the (101̄0) TiHf₂C₃ surface (space group P3̄m1, trigonal) (5.6 Å thick) was studied in PET-MAD-S 1.6 (machine-learned potential), where its surface energy per unit area equals 3.92 J/m2.